{"compound": "Co₂NiPd", "space_group": "Pmm2", "method": "RPA@PBEsol", "remark": "doubtful: it includes the strain energy of another functional's geometry", "energy of mixing ΔE_mix (reference states: CoNi and CoPd, both in space group P6̄m2) [meV/atom]": 18.73}